Calculated properties

According to r²SCAN, fluorine substituting for oxygen in amorphous La0.1818Hf0.1818O0.6364 (mean over sites) (remark: the same calculation in HSE06 failed its lab check; a learned potential made the glass) has a transition level above valence band (+1/0) of 3.78 eV, a transition level above valence band (0/-1) of 3.86 eV and a transition level above valence band (+1/-1) of 3.82 eV. According to r²SCAN, amorphous Si0.71Sc0.29OxNy (N/(N+O) = 0.18) (remark: a learned potential made the glass) has a formation energy of -2.728 eV/atom.